At the hybrid DFT (HSE06) level, a substitutional N impurity at the O site adjacent to a substitutional Ga impurity at the In site in cubic In2O3 (charge +3, spin 1, on the In site with 6 O at a mean 2.19 Å, about C1 symmetry, nucleus: In with 6 O at 2.09 to 2.44 Å, 3.3 Å from the atom with the most spin) (remark: the ground state is unsure; the isotropic part lacks core polarization) shows a principal ¹¹⁵In hyperfine value (smallest in size) of 9.07 MHz, a principal ¹¹⁵In hyperfine value (middle in size) of 9.55 MHz and a principal ¹¹⁵In hyperfine value (largest in size) of 18.6 MHz.

According to r2SCAN+rVV10//rev-vdW-DF2, H/WSi2(112) (tetragonal, Si termination, F precoverage 12.1 nm⁻²) (periodic surface cell of 1.24 square nanometres) (remark: the same calculation in rev-vdW-DF2 missed its lab check on clean surfaces; the surface itself rearranges; the layer has a lower arrangement that the search missed; the search may have missed a lower arrangement of the layer; may include a further rebuilding of the surface) has a formation energy (against H2(g)) of -0.55 eV and a change in adsorption energy from the clean surface (positive if weaker) of 0.13 eV.

At the ωB97M-V//r2SCAN+rVV10 level, the reaction Ga* + F* + SiI4(g) → GaI* + SiFI3(g) at a top Ga atom (originally bonded to 3 N and 3 F) on GaN(0001) with F:Ga(top) = 3:4 (in-plane supercell area: 1.40 nm2) (remark: not checked against measurements; the polar slab has an unscreened field) shows a reaction energy of the ligand's uptake of -1.43 eV.

According to hybrid DFT (HSE06), a K interstitial adjacent to a substitutional Al impurity at the Si site in low quartz (SiO2) (lowest formation energy configuration for each q) (remark: depends on the cell's size; not checked against measurements) has a change in formation energy at a hydrostatic volume change of -1.5% (charge 0) of 136 meV, a change in formation energy at a hydrostatic volume change of +1.5% (charge 0) of -124 meV, a change in formation energy at -2% biaxial strain in the (001) plane (charge 0) of 403 meV, a change in formation energy at +2% biaxial strain in the (001) plane (charge 0) of -327 meV, a change in formation energy at -1% strain under uniaxial stress along [100] in the most favourable orientation (charge 0) of 68 meV and a change in formation energy at +1% strain under uniaxial stress along [100] in the most favourable orientation (charge 0) of -113 meV.

At the r2SCAN+rVV10 level, the band of the symmetric C-H stretch of CH3 bonded to N (the higher in wavenumber of 2 such; 3 modes per cell) at the reacting site after the step N-H* + Hf(NMe2)4 → N-Hf(NMe2)3* + HNMe2 on β-Si3N4(10-10) with NH2 and NH coverages of 4.5 and 4.5 nm⁻² (slab model with a cell area of 1.3 nm²) (remark: the product may have lower forms) shows a mean length of the stretching bonds of 1.103 Å and a Cartesian force constant between the bond's two atoms (along the bond) of 26.8 eV/Å².

At the r2SCAN on r2SCAN+rVV10 geometries level, the reaction Al-O + H2 → Al-H + H-O of one molecule with one Al-O bond in amorphous phase of LaAlO3 (at a representative 1.76 Å Al–O bond, with the attacked Al coordinated by 4 O, and the leaving O by 2 Al and 1 La at 113° and 125° to that bond) (remark: not checked against measurements; a learned potential made the glass; other bonds change too; the search is unsure in glasses with a metal) shows an energy of the molecule beside the bond before it reacts (relative to the free gas and the empty glass) of 1.07 eV.

At the HSE06-D3(BJ)//r2SCAN+rVV10 with a ωB97M-V cluster correction level, the etch step (*Ge)2Ge(OH)2 + H2O(g) + NH3(g) → (*Ge)Ge(OH)3 + *GeH + NH3(g) (H2O breaking the Ge-Ge back bond, with NH3 as the proton's relay; once the site has reacted with 1 H2O) on H/Ge(111) at a coverage of one H on every top-layer Ge atom (lateral cell size: 1.25 nm²) (remark: r2SCAN+rVV10 missed its lab check on barriers; a higher saddle may lie on the way; the saddle covers only a later part of the step; the saddle covers only part of the step) shows a reverse barrier (from the adsorbed products) of 1.23 eV.

According to HSE06//r2SCAN+rVV10, the reaction O(surface) + 1/2 S2(g) → S(surface) + 1/2 O2(g) on initially bare bixbyite Y2O3(111), after replacing 0.5 O per nm² by S (1.94 nm² cell) (remark: not checked against measurements) has a mean reaction energy (from zero up to this coverage) of 1.26 eV.

According to LAK with a full core hole on r2SCAN geometries, an O atom (neighbours Ga at 1.87 Å (which has 4 O), Zn at 1.97 Å (4 O), Zn at 2.05 Å (4 O), Zn at 2.07 Å (4 O)) in amorphous oxide of Ga and Zn in the atomic ratio 1:1 (melt-quench model no. 7, without defects, 1 eV smearing, energy calibration from the experimental ZnO peak position) (remark: not checked against measurements; a learned potential made the glass) has a peak cross-section of the O K-edge absorption (the only peak) of 1.23 Mb.

At the DFT (r2SCAN) level, an In atom (bonded to 5 O; to 4 O without the defect; 3.26 Å from the defect) at an O vacancy (charge +2; the missing O was bonded to 1 In and 2 Ga; nearest metals In at 1.9 Å, Ga at 2.0 Å, Ga at 2.6 Å, Ga at 2.7 Å and In at 3.3 Å) in amorphous In-Ga oxide (In:Ga = 1:5) (remark: such values missed their lab check, which had only other elements; a learned potential made the glass; includes a lasting rearrangement of the glass) shows a quadrupole coupling C_Q of ¹¹⁵In of -241 MHz and a field-gradient asymmetry η of 0.65.

At the PBEsol ΔSCF on r2SCAN geometries level, Ca on Ga's site next to Sn on Ga's site in β-Ga2O3 [C2/m] (charge 0, on the Ga site with 6 O at 1.94 to 2.07 Å, atom: O with 2 Ga at 1.87 to 2.07 Å, 1 Sn at 2.07 Å and 1 Ca at 2.30 Å, 2.1 Å from the defect) (remark: such values missed their lab check) shows a core-level O 1s binding-energy shift (relative to the same site in the perfect crystal) of -0.03 eV and a core-level O 1s binding-energy shift (relative to the mean over O's sites in the perfect crystal) of 0.08 eV.

At the DFT-PBEsol level, randomly distributed O interstitials in TiSi2 [Cmcm] (12.1 per 100 lattice sites, begun on the site that a later DFT search found) shows a change in energy per interstitial (if begun instead on the site that a learned potential chose) of -0.06 eV.